Computed values

## HgZnMg2SSe3 [No. 6], at 1 GPa
PET-OMAD-S+D3(BJ) (machine-learned potential) results
cell volume per atom: 23.7 A^3/atom

## Pt4S [No. 114]
r2SCAN results
cell volume per atom: 15.3 A^3/atom